Computed values

HSE12s predicts that As2IrSc6(10-10) surface (space group P-62m) (12.6 Å thin film) (remark: doubtful: it includes the strain energy of another functional's geometry) has a surface energy of 0.9 J/m². BLYP+D3 predicts that Hg2Mg2SeTe3 (space group Pm) has a harmonic mean of the directional hole effective masses of 0.342 m₀. LDA gives B5N4P(100) surface (space group I-4) (12.1 Å thin film) a VBM depth below vacuum of 5.5 eV. optB88-vdW gives GaI4K2Na (space group P2/m) (remark: doubtful: it includes the strain energy of another functional's geometry) an E_f of -1.6 eV per atom.